DFT results

AcCoH<sub>6</sub> [R-3m]; r2SCAN meta-GGA; formation energy -0.49 eV/atom